Computed values

Calculations on B2 TiRu (+6.75% shear strain between [110] and [001]) with PBEsol+DMFT yield a max. long-lived d moment (PM state) of 0.042 μB, a maximum instantaneous local moment of a d shell of 1.556 μB and a quasiparticle mass enhancement of 1.119.

Calculations on Rh3Te2 (R32) with PET-OMat-S (machine-learned potential) yield a formation energy per atom of -0.21 eV/atom.

Calculations on Ta2Nb2Ir5 (Immm) with PET-OMat-S (machine-learned potential) yield an arithmetic mean of the Voigt and Reuss shear moduli of 112.2 GPa, a Hill-averaged Young's modulus of 294.0 GPa, a Voigt-Reuss-Hill Poisson ratio ν_VRH of 0.311, an isotropic aggregate V_P of 4.864 km/s, a S-wave velocity of the polycrystalline material of 2.549 km/s and an elastic-constant Debye temperature T_D of 335.9 K.

Calculations on Li2CdTe2 (P21/m) (at 1 GPa) with HSE06 yield a calculated band-gap energy of 1.53 eV.

Calculations on AlVO3 (C2/m) (spins up-up-down) with LDA yield a magnetization M of 0.12 μB/atom.

With MACE-MPA-0 (machine-learned potential), we obtain for BaFePtO6 (P-31c) a lowest ω_opt(Γ) (< 0 if imaginary) of 47.67 cm⁻¹.

Calculations on Ru2CuAl (P4/mmm) with r2SCAN yield a stiffness matrix element C13 of 190.9 GPa, a stiffness matrix element C33 of 313.8 GPa, a stiffness matrix element C44 of 169.3 GPa, a Voigt-Reuss-Hill Poisson ratio ν_VRH of 0.292, an isotropic aggregate V_P of 6.369 km/s and a S-wave velocity of the polycrystalline material of 3.453 km/s.

Calculations on Ag2CaGe (Fm-3m) with HSE06 yield a volume of 20.2 Å³ per atom.

Calculations on Ba2SrI6 (P-62m) (+1.6% uniaxial strain along [11-20], other dimensions held) with HSE06 yield a calculated minimum direct band gap of 3.797 eV, an E(ε) − E(0) of 1.068 meV per atom and a uniaxial stress σ (positive in tension) of 0.541 GPa.

Calculations on MgZrAg (P4/nmm) with EAM (force field) (remark: doubtful: it relaxed to a cell whose proportions differ from the given one's by over 8%) yield a volume of 21.0 Å³ per atom.

Calculations on Al2TeSe (P-3m1) with HSE06+D3(BJ) yield a calculated band-gap energy of 1.61 eV.

Calculations on anatase titanium dioxide (I41/amd) (-1.5% uniaxial strain along [100], other dimensions held) with r2SCAN yield a median optical excitation energy of 5.982 eV, an E(ε) − E(0) of 3.419 meV per atom and a uniaxial stress σ (positive in tension) of -5.951 GPa.

With MACE-MPA-0 (machine-learned potential), we obtain for RhFe3 (Pmmn) a formation energy per atom of 0.08 eV/atom.

Calculations on SmFeSn (P4/nmm) with PBEsol+U yield a magnetization M of 2.82 μB/atom.

Calculations on Ta7Ag6 (R-3m) with MACE-MPA-0 (machine-learned potential) yield a volume of 17.7 Å³ per atom.

With MS1, we obtain for Sr3Bi2 (P-3m1) a calculated minimum direct band gap of 0.420 eV.

With rVV10, we obtain for C10H16O5 (P1) (at 1 GPa) a lowest ω_opt(Γ) (< 0 if imaginary) of 69.93 cm⁻¹.

With r2SCAN, we obtain for Mg2ZnAl2 (P2/m) (remark: doubtful) a mean density of states in a window of roughly ±0.2 eV centred on E_F of 0.370 states/eV per atom.

With PBEsol, we obtain for Y2Pt4ZnGa3 (P-4m2) a volume of 17.9 Å³ per atom.

Calculations on Mg2AgAuSe4 (Cmmm) with HSE06 yield a calculated minimum direct band gap of 1.049 eV.

With mBEEF, we obtain for GaAl4NAs4 (Imm2) a calculated minimum direct band gap of 0.357 eV.

With HSE06+D3, we obtain for C2H6Hg (P21/c) (at 1 GPa) a calculated band-gap energy of 5.04 eV.

Calculations on NbFe6Ge4Si2 (P6/mmm) with HSE12s (remark: doubtful: this method may have relaxed the cell to another structure than the given one) yield a volume of 14.4 Å³ per atom.

Calculations on γ-indium monoselenide (+1% uniaxial strain along [1-100]) with PET-OMAD-S+D3(BJ) (machine-learned potential) yield a volume of 27.4 Å³ per atom.

Calculations on Ba2SrO3 (Immm) (Immm order) with PBEsol yield a volume of 19.4 Å³ per atom.

With r2SCAN, we obtain for ZrCuF6 (Fm-3m) (on the lattice of ZrAuF6) a mean NN distance of 2.087 Å and an average nearest-neighbor distance at the 6-coordinate Cu site of 2.187 Å.

Calculations on In2Al3As4Sb (Imm2) with WC yield a volume of 26.1 Å³ per atom.

With B1WC, we obtain for SiC (P3m1) (-2% uniaxial strain along [1-100]) a photon energy at which the absorption coefficient reaches 10 μm⁻¹ of 5.630 eV, a reflectivity R(λ = 589 nm) of 18.98 %, a refractive index n (λ = 589 nm) of 2.544, an optical extinction coefficient at a wavelength of 589 nm of 0.000, a refractive index n (λ = 193 nm) of 3.725 and an optical extinction coefficient at a wavelength of 193 nm of 0.631. As measured, unstrained SiC (moissanite) has a refractive index of 2.65 (single crystal, synthetic gemstone).

With HSE06+D3, we obtain for TiSn2S3Se3 (R3) (+2% uniaxial strain along [11-20]) a volume of 24.3 Å³ per atom.

With r2SCAN, we obtain for Pd6BiAs (R-3m) (-0.75% uniaxial strain along [0001]) a mean density of states in a window of roughly ±0.2 eV centred on E_F of 0.593 states/eV per atom, an E(ε) − E(0) of 0.467 meV per atom and a uniaxial stress σ (positive in tension) of -1.314 GPa.

Calculations on IrAlO4 (I41md) with r2SCAN yield a refractive index n (λ = 589 nm) of 2.247 and a refractive index n (λ = 193 nm) of 2.433.

With PBEsol, we obtain for Ni3Pt2Ag (Cm) a theoretical density of 14.16 g/cm^3, a mean NN distance of 2.544 Å, a lattice parameter a of 13.55 Å, a unit cell dimension b of 2.687 Å, a lattice parameter c of 4.609 Å and a β (conventional cell) of 109.6 degrees.